First-principles data

Crystal & Space group & Case & Method & Remark & γ_surf [J/m2] \\
\hline
Tl3In2I5 & C2/m & (100) surface, 14.0 Å film & HSE & doubtful: the cells may differ in a second way, such as a distortion that only some of them made, so their differences needn't come from the stated change & 0.12 \\
HfTi2Al4 & I4/mmm & (101) surface, 4.1 Å film & SOGGA & - & 2.05 \\
RhAsS & Pca21 & (010) surface, 17.3 Å film & PET-OMat-S+D3(BJ) (machine-learned potential) & - & 1.78 \\
NbMoN & No. 129 & (110) surface, film 8.7 angstroms in thickness & optB88-vdW & doubtful: it includes the strain energy of another functional's geometry & 2.47 \\
LaPtRhGe2 & P4/nmm & (100) surface, 6.4 Å film & GGA-PBEsol & - & 1.47 \\
Cd4HgS4Se & R3m & (11-20) surface, 6.2 Å film & r2SCAN+D3(BJ) & - & 0.54 \\
Ta₅Mo & No. 12 & (100) surface, film 4.9 angstroms in thickness & GGA-PBEsol & - & 2.86 \\
GeSi₅C₂ & No. 156 & (112̄0) surface, film 5.0 angstroms in thickness & WC & doubtful: it includes the strain energy of another functional's geometry & 1.01 \\
Hf2Ni2Sn & P42/mnm & (100) surface, 7.0 Å film & r2SCAN+rVV10 & doubtful: it includes the strain energy of another functional's geometry & 2.29 \\
AmCl₃ & No. 176 & (101̄0) surface, film 12.7 angstroms in thickness & r²SCAN & doubtful: it includes the strain energy of another functional's geometry & 0.02 \\
BaAuO₂ & No. 194 & (112̄0) surface, film 4.2 angstroms in thickness & MACE-MPA-0 (machine-learned potential) & - & 0.33 \\
FeRhS₄ & No. 14 & (010) surface, film 11.0 angstroms in thickness & SevenNet-0 (machine-learned potential) & - & 0.50 \\
CdZn₃S₃Se & No. 8 & (010) surface, film 9.8 angstroms in thickness & HSE & - & 0.36 \\
BaPtZn & No. 187 & (112̄0) surface, film 4.4 angstroms in thickness & r²SCAN & - & 0.64 \\
BaIrGaO₆ & No. 149 & (112̄0) surface, film 10.4 angstroms in thickness & TM & doubtful: it includes the strain energy of another functional's geometry & 0.65 \\
MgTi₂Ga₂ & No. 127 & (100) surface, film 6.9 angstroms in thickness & r²SCAN & - & 1.90 \\
InAlPSb & P3m1 & (11-20) surface, 8.5 Å film & GGA-PBEsol & - & 0.43 \\
Sr₂Au₃Ga₆ & No. 189 & (101̄0) surface, film 13.6 angstroms in thickness & HISS & doubtful: it includes the strain energy of another functional's geometry & 0.85 \\
VMo₄ & No. 12 & (100) surface, film 18.9 angstroms in thickness & WC & doubtful: it includes the strain energy of another functional's geometry & 3.18 \\
Ca₂NiCuSn₄ & No. 38 & (010) surface, film 8.7 angstroms in thickness & GGA-PBEsol & - & 0.78 \\
Ta₂Ru₃ & No. 139 & (110) surface, film 4.5 angstroms in thickness & PET-MAD-S 1.6 (machine-learned potential) & - & 2.48 \\
Ti₃Se₄ & No. 12 & (110) surface, film 13.3 angstroms in thickness & HSE & doubtful: it includes the strain energy of another functional's geometry & 0.67 \\
In₂GaAs₃ & No. 36 & (100) surface, film 8.2 angstroms in thickness & HSE & - & 0.47 \\
MgLa₂Zn & No. 123 & (110) surface, film 10.7 angstroms in thickness & vdW-DF-cx & doubtful: it includes the strain energy of another functional's geometry & 1.14 \\
RbKAg2Te2 & P-3m1 & (11-20) surface, 11.8 Å film & r²SCAN & - & 0.35 \\
Ag2CuSbSe4 & I-42m & (100) surface, 11.5 Å film & MACE-MPA-0 (machine-learned potential) & - & 0.37 \\
CaRhCoP₂ & No. 119 & (100) surface, film 5.8 angstroms in thickness & GGA-PBEsol & - & 1.46 \\
Tl2GeF6 & Fm-3m & (110) surface, 6.0 Å film & WC & doubtful: it includes the strain energy of another functional's geometry & 0.13 \\
Co₃Ni & No. 139 & (100) surface, film 3.5 angstroms in thickness & r²SCAN & - & 2.47 \\
HfAuIn & P-6m2 & (11-20) surface, 11.7 Å film & BEEF-vdW & doubtful: it includes the strain energy of another functional's geometry & 1.12 \\
Sc4HfAl2 & R-3m & (10-11) surface, 4.1 Å film & SOGGA & doubtful: it includes the strain energy of another functional's geometry & 1.68 \\
Cd₃ZnS₄ & No. 160 & (112̄0) surface, film 10.1 angstroms in thickness & r²SCAN & - & 0.43 \\